Simulation summary

[r²SCAN] CuPdSrSb2 [P4/nmm, no. 129]: Sr 4d PDOS at EF (states/eV/Sr atom) = 0.21, Pd 4d PDOS at EF (states/eV/Pd atom) = 0.28, Cu 3d PDOS at EF (states/eV/Cu atom) = 0.14, Sb 5s PDOS at EF (states/eV/Sb atom) = 0.033, Sb 5p PDOS at EF (states/eV/Sb atom) = 0.45
[r²SCAN] GaSc3C [Pm-3m, no. 221]: number of electrons in occupied 2p states per C atom = 3.5, occupied C 2p band centre relative to EF = -2.45 eV